Calculated properties

Crystal & Symmetry & Case & Method & Result \\
\hline
C$_{3}$H$_{5}$N$_{9}$ & No. 2 & - & r2SCAN+D3(BJ) & maximum first-shell bond length around hydrogen 1.092 angstrom \\
C$_{10}$H$_{6}$As$_{4}$O$_{4}$ & No. 69 & -1.2% biaxial strain in the (001) plane & r2SCAN+D3(BJ) & maximum first-shell bond length around hydrogen 1.076 angstrom \\
C$_{10}$H$_{4}$N$_{2}$S$_{2}$ & No. 2 & - & r2SCAN+D3(BJ) & maximum first-shell bond length around hydrogen 1.082 angstrom \\
C$_{7}$H$_{8}$Se & No. 4 & at 0.5 GPa & r2SCAN+D3(BJ) & maximum first-shell bond length around hydrogen 1.474 angstrom; dilatation ΔV/V -4.632 % \\
C$_{10}$H$_{6}$S$_{2}$ & No. 2 & - & r2SCAN+D3(BJ) & maximum first-shell bond length around hydrogen 1.083 angstrom \\
C12H14Cl2N2O8 & P-1 & at 1.5 GPa & HSE06+D3 & maximum first-shell bond length around hydrogen 1.086 angstrom; dilatation ΔV/V -7.590 % \\
C$_{18}$H$_{4}$F$_{4}$N$_{4}$S$_{4}$ & No. 2 & at 3 GPa & HSE06+D3 & maximum first-shell bond length around hydrogen 1.080 angstrom; dilatation ΔV/V -14.48 % \\
C4H5BrN2O & P-1 & at 3 GPa & r2SCAN+D3(BJ) & maximum first-shell bond length around hydrogen 1.091 angstrom; dilatation ΔV/V -14.55 % \\
C$_{16}$H$_{22}$N$_{2}$O$_{4}$S & No. 1 & at 2 GPa & rVV10 & maximum first-shell bond length around hydrogen 1.099 angstrom; dilatation ΔV/V -10.34 % \\
n-decane (C$_{10}$H$_{22}$) & - & at 1 GPa & HSE06+D3 & maximum first-shell bond length around hydrogen 1.096 angstrom; dilatation ΔV/V -7.295 % \\
C$_{6}$H$_{3}$F$_{3}$ & No. 15 & at 1.5 GPa & r2SCAN+D3(BJ) & maximum first-shell bond length around hydrogen 1.079 angstrom; dilatation ΔV/V -10.02 % \\
C$_{14}$H$_{12}$O$_{8}$S$_{4}$ & No. 2 & +2.4% uniaxial strain along [100] & r2SCAN+D3(BJ) & maximum first-shell bond length around hydrogen 1.090 angstrom; avg. transverse strain ε$_{T}$ -0.951 % \\
C$_{26}$H$_{10}$F$_{2}$N$_{4}$S$_{2}$ & No. 2 & - & HSE06+D3 & maximum first-shell bond length around hydrogen 1.083 angstrom \\
C10H6Cl2AuI4N2 & P-1 & - & r2SCAN+D3(BJ) & maximum first-shell bond length around hydrogen 1.082 angstrom \\
C$_{26}$H$_{18}$Se$_{2}$ & No. 2 & at 4 GPa & HSE06+D3 & maximum first-shell bond length around hydrogen 1.082 angstrom; dilatation ΔV/V -18.24 % \\
naphthalene (C$_{10}$H$_{8}$) & No. 14 & at 0.5 GPa & HSE06+D3 & maximum first-shell bond length around hydrogen 1.084 angstrom; dilatation ΔV/V -4.096 % \\